{"formula": "Cd3Zn3S2Te4", "sg": "Cm", "xc": "HSE06 hybrid DFT", "cell volume per atom [Å³/atom]": 29}
{"formula": "Cu3O6Sc2Y", "sg": "C2/m", "xc": "DFT (PBEsol)", "remark": "doubtful: it relaxed to a cell whose proportions differ from the given one's by over 8%", "K0 [GPa]": 141}
{"formula": "Al2CaRu", "sg": "P4/mmm", "xc": "HSE06 hybrid DFT", "cell volume per atom [Å³/atom]": 18}
{"formula": "NbNi3", "sg": "Pmmn", "case": "+2% uniaxial strain along [010], other dimensions held", "xc": "r2SCAN meta-GGA", "frequency of the lowest Γ-point optical mode (negative values denote imaginary frequencies) [cm^-1]": 139.9}
{"formula": "BaSr3Mg2AsP3", "sg": "Cm", "xc": "HSE06 hybrid DFT", "theoretical bandgap [eV]": 1.8}
{"formula": "B2 rhodium aluminide", "sg": "Pm-3m", "xc": "HSE12s", "theoretical bandgap [eV]": 0.0}
{"formula": "C4CuN3", "sg": "Ima2", "xc": "PET-OMat-S+D3(BJ) (machine-learned potential)", "frequency of the lowest Γ-point optical mode (negative values denote imaginary frequencies) [cm^-1]": 64.77}
{"formula": "N2TiZr", "sg": "P-3m1", "xc": "r2SCAN+D3(BJ)", "average DOS within approximately ±0.2 eV of the Fermi level [states/eV per atom]": 0.336}
{"formula": "Ba3Cl3P", "sg": "Pm-3m", "xc": "DFT (PBEsol)", "elastic stiffness constant C44 [GPa]": 11.10, "Voigt-Reuss-Hill Poisson ratio ν_VRH": 0.268, "longitudinal sound velocity vl (polycrystalline) [km/s]": 3.925, "aggregate shear-wave velocity VS [km/s]": 2.211, "ΘD (elastic) [K]": 222.3}
{"formula": "CuTi3", "sg": "Pm-3n", "case": "on the lattice of Ti3Pd", "xc": "r2SCAN+SOC", "remark": "doubtful: the average over energy may be far from the value at the Fermi level itself, and can even change the other way", "average DOS within approximately ±0.2 eV of the Fermi level [states/eV per atom]": 1.172}
{"formula": "InN3ScY", "sg": "I4mm", "xc": "DFT (PBEsol)", "elastic stiffness constant C13 [GPa]": 122.8, "elastic stiffness constant C33 [GPa]": 268.4, "elastic stiffness constant C44 [GPa]": 116.7, "Voigt-Reuss-Hill Poisson ratio ν_VRH": 0.244, "longitudinal sound velocity vl (polycrystalline) [km/s]": 7.164, "aggregate shear-wave velocity VS [km/s]": 4.169}
{"formula": "Bi4Hg2SiSn", "sg": "I-4", "xc": "MACE-MPA-0 (machine-learned potential)", "cell volume per atom [Å³/atom]": 38}
{"formula": "Al2N4ScY", "sg": "P2/m", "xc": "WC", "remark": "doubtful", "conduction-band effective mass [m₀]": 0.35}
{"formula": "GaLiS4Zn2", "sg": "I-42m", "case": "at 15 GPa", "xc": "DFT (PBEsol)", "frequency of the lowest Γ-point optical mode (negative values denote imaginary frequencies) [cm^-1]": 64.52, "mean electronic dielectric constant ε∞": 5.799, "zero-frequency electronic refractive index (directional average)": 2.408, "signed birefringence (nε − nω)": 0.015}
{"formula": "AuIr3", "sg": "R-3m", "case": "+1% biaxial strain in the (0001) plane", "xc": "SevenNet-0 (machine-learned potential)", "frequency of the lowest Γ-point optical mode (negative values denote imaginary frequencies) [cm^-1]": 39.19}
{"formula": "Rb2SnTe4Zn2", "sg": "C2/m", "xc": "DFT (PBEsol)", "K0 [GPa]": 23}